Computed values

Compound; Theory; Remark; Result
platinum adatom on titanium (0001); GGA-PBEsol; the program warned about an electronic state; "distance to the nearest Ti atom (at the easiest hop's saddle) 2.43 Å; height above the clean surface's outermost atom (at the easiest hop's saddle) 1.76 Å; magnitude of its Hirshfeld spin moment (at the easiest hop's saddle) 0.01 μB"
isolated Ti_ad on pseudomorphic Ti_2ML/Ta(110); GGA-PBEsol; the added element's arrangement is assumed; "distance to the nearest Ti atom (at the easiest hop's saddle) 2.57 Å; height above the clean surface's outermost atom (at the easiest hop's saddle) 1.87 Å; Bader charge (at the easiest hop's saddle) -0.08 e; magnitude of its Hirshfeld spin moment (at the easiest hop's saddle) 1.35 μB"